Computed values

Ni2B(101) deposited on InGaO3(10-10) / r2SCAN+rVV10 with HSE06 band edges (remark: this method failed a lab check: a barrier's change between two metals on one substrate) / Φ_Bn 0.40 eV / Φ_Bp 2.90 eV
VIr3(100) deposited on Ba4Sb2O(001) / r2SCAN+rVV10 with HSE06 band edges (remark: this method failed a lab check: a barrier's change between two metals on one substrate) / Φ_Bn -0.16 eV / Φ_Bp 1.11 eV